Bi2GaTe2Br5 (P-1) | HSE06 hybrid DFT | calculated minimum direct band gap: 1.96 eV
CsKSnI6 (R3) | HSE06 hybrid DFT | calculated minimum direct band gap: 1.09 eV
NaClF2 (#152) | HSE06 hybrid DFT | calculated minimum direct band gap: 4.51 eV
KLi2Sb (Pmmn) | HSE06 hybrid DFT | calculated minimum direct band gap: 1.48 eV | crystallographic density Dx: 2.64 g cm⁻³ | decomposition energy (negative if stable): -14 meV/atom
CsRbLu2O4 (#194) | HSE06 hybrid DFT | calculated minimum direct band gap: 4.62 eV | crystallographic density Dx: 7.70 g cm⁻³ | decomposition energy (negative if stable): 7 meV/atom
Bi2PtO2Se2 (#71) | HSE06+D3 | calculated minimum direct band gap: 1.82 eV | crystallographic density Dx: 10.22 g cm⁻³ | decomposition energy (negative if stable): 59 meV/atom
BaSnS3 (#74) | HSE06 hybrid DFT | calculated minimum direct band gap: 0.51 eV
LaSb2O5N (#8) | HSE06 hybrid DFT | calculated minimum direct band gap: 3.97 eV | crystallographic density Dx: 6.17 g cm⁻³ | decomposition energy (negative if stable): 175 meV/atom
Lu2Mn2Se5 (#12) | HSE06 hybrid DFT | calculated minimum direct band gap: 2.17 eV
Li4GeSe4 (#121) | HSEsol | calculated minimum direct band gap: 3.38 eV | crystallographic density Dx: 3.44 g cm⁻³
BaSi6ON8 (#44) | HSE06 hybrid DFT | calculated minimum direct band gap: 5.72 eV
Ni3O4(OH)2 (#2) | r2SCAN meta-GGA | calculated minimum direct band gap: 0.45 eV